{"formula": "(001) rocksalt MgS surface", "sg": "Fm3̄m", "case": "12.9 Å thin film", "xc": "HSE06@PBE", "theoretical electronic band gap [eV]": 3.8}
{"formula": "monoclinic ReMo₃S₄Te₄", "sg": "Pm", "xc": "DFT (LDA)", "DOS within ~0.4 eV of EF [states/eV per atom]": 0.240}
{"formula": "ZrTiO4", "sg": "P21", "case": "(001) surface, 10.3 Å film", "xc": "DFT-r2SCAN", "valence band maximum below the vacuum level [eV]": 4.4}
{"formula": "beta-Sn", "sg": "I41/amd", "case": "(100) surface, 8.9 Å film", "xc": "DFT-PBE", "DOS within ~0.2 eV of EF [states/eV per atom]": 0.527}
{"formula": "(001) Pt2Mo-type Ni₂V surface", "case": "11.3 Å thin film", "xc": "optB86b-vdW", "DOS within ~0.2 eV of EF [states/eV per atom]": 1.200}
{"formula": "YSc2N3", "sg": "C2/m", "case": "O substituting for N (site 1 of 2), 1 in 15", "xc": "DFT-PBE", "remark": "doubtful", "substitution energy [eV]": -3.3}
{"formula": "(110) 3C-SiC surface", "sg": "F4̄3m", "case": "7.7-Å-thick slab passivated with hydrogen", "xc": "PBE+D3(BJ)", "theoretical electronic band gap [eV]": 2.0, "experiment": "bulk SiC (3C, F-43m): band gap = 2.36 eV (298 K)"}
{"formula": "monoclinic CrPS₄", "sg": "C2/m", "case": "free-standing 2D crystal, layer number N = 1", "xc": "HSE03", "remark": "doubtful: the run may have ended in a false, metastable or unconverged electronic or spin state", "electron affinity χ [eV]": 4.5}
{"formula": "1T-SnSSe", "case": "free-standing 2D crystal, 4L", "xc": "HSE06@PBE", "remark": "doubtful", "electron affinity χ [eV]": 4.8}
{"formula": "WMoSTe3", "sg": "P3m1", "case": "neutral W interstitial, 24-atom cell", "xc": "rev-vdW-DF2", "largest host-atom relaxation distance [angstrom]": 1.017}
{"formula": "(001) tetragonal PtLi₂F₆ surface", "sg": "P4₂/mnm", "case": "18.3 Å thin film", "xc": "RPBE", "valence band maximum below the vacuum level [eV]": 6.8}
{"formula": "monoclinic AgAu₆", "sg": "C2/m", "xc": "DFT-PBEsol", "softest optical mode frequency at q = 0 (negative if unstable) [cm^-1]": 59.57}